Simulation summary

InGaZnO4 [P2/m], H_i defect, Ga and Zn ordered in rows, charge +1, C1 but nearly Cs symmetry, atom: the defect's H, with 1 O as neighbours by r²SCAN -> on-site force constant along the stiffest axis (all other atoms fixed) 46.8 eV/Å², self-force constant along the middle principal axis with the rest of the lattice frozen 2.58 eV/Å², self-force constant along the softest principal axis with the rest of the lattice frozen 1.65 eV/Å², ΔZPE (H − D, harmonic approximation) 89 meV